ordered Hf₀.₂₅Zr₀.₇₅InN₂ [I4mm] by r²SCAN+SOC → mean density of states in a window of roughly ±0.4 eV centred on EF 0.170 states/eV per atom